Simulation summary

Q: What does HSE06 give for the Zn–Zn complex (Zn_Si–Zn_Si) in Si (charge +1, spin 1/2, about C2h symmetry, nucleus: Si with 4 Si at 2.35 to 2.36 Å, 3.79 Å from the atom with the most spin, mean of 4 alike) (remark: probably depends on the cell's size; sensitive to the k-mesh)?
A: The local spin population from Voronoi analysis is 0.017 electrons, the atomic s spin population ρs (PAW sphere) is 0.001 electrons, the p-orbital spin population in the atom's PAW sphere is 0.008 electrons and the d-orbital spin population in the atom's PAW sphere is 0.001 electrons.

Q: What does DD-PBE0 on HSE06 geometries give for interstitial F next to interstitial F in 4H-SiC (P63mc) (4H polytype, charge -1, spin 1/2, about Cs symmetry, nucleus: Si with 4 C at 1.89 Å, 3.04 Å from the atom with the most spin) (remark: this charge is never the stable one)?
A: The local spin population from Voronoi analysis is 0.002 electrons.

Q: What does DD-PBE0 on HSE06 geometries give for interstitial Ru in monoclinic HfO2 (P21/c) (charge +1, spin 1/2, about Ci symmetry, nucleus: Hf with 7 O at 2.07 to 2.26 Å and 1 Ru at 2.52 Å, 2.52 Å from the atom with the most spin, mean of 2 alike)?
A: The local spin population from Voronoi analysis is -0.005 electrons.